Calculated properties

La₇Sn₃ [No. 12] by r2SCAN -> lightness in the CIE L*a*b* color space 79, CIELAB a* (+ red, − green) 1, CIELAB b* (+ yellow, − blue) 3, C*ab 3
DyH2I [R-3m] by r2SCAN+rVV10 -> electron effective mass mn* (density of states) 4.3 m₀, effective density of states at the conduction band edge at 300 K 2.2e+20 per cm³, E_CB2 − E_CB1 0.56 eV, hole mass 0.44 m₀, m*_DOS,h 0.64 m₀, NV (300 K) 1.3e+19 per cm³
CaZrRh [P4/nmm] by r2SCAN -> plasma frequency 2.97 eV, rms Fermi velocity ⟨v_F²⟩^(1/2) 2.69 ×10⁵ m/s, resistivity–mean free path product (ρλ) 16.7 ×10⁻¹⁶ Ω m², smallest principal plasma frequency 1.68 eV, maximum Drude plasma frequency 3.44 eV, ρλ along the most favorable axis 12.8 ×10⁻¹⁶ Ω m²
La₂Pd₃GaSn₄ [No. 115] by r2SCAN -> Pd–Sn nearest-neighbor distance 2.60 angstrom, Ga–Sn nearest-neighbor distance 2.73 angstrom, La–Sn nearest-neighbor distance 3.45 angstrom